First-principles data

HSE06@PBE gives GaAlNP (Pmc2_1, no. 26) (+1.5% biaxial strain in the (001) plane) a calculated band gap of 0.9 eV.
LDA predicts that NaGaTe2 (I4/mcm, no. 140) (on the lattice of NaInTe2) (remark: doubtful: the gap is so narrow that the bands may be crossed or inverted) has a calculated band gap of 0.1 eV.
HSE06 gives ScInAl2N4 (I-4, no. 82) a calculated band gap of 3.8 eV.
HSEsol predicts that a sheet of CoCl2 (+0.5% uniaxial strain in its plane, at right angles to a shortest lattice vector) has a calculated band gap of 4.0 eV.